Simulation summary

Q: What does PBEsol+D3 give for the (100) tetragonal ordered GaP0.5As0.5 surface (space group P-4m2) (9.8 Å film)?
A: The ionisation energy is 4.96 eV.

Task: estimate the DFT (r2SCAN) result for the (100) tetragonal IrPdGe surface (space group P4/nmm) (7.8 Å film).
Answer: vacuum work function 4.92 eV

Q: What does DFT (PBE) give for the (10-10) hexagonal CrMoN2 surface (space group P63/mmc) (4.8 Å film) (remark: doubtful)?
A: The vacuum work function is 4.68 eV.

Q: What does DFT (PBE) give for PdNi (space group Pmmn)?
A: The magnetization M is 0.53 μB per atom.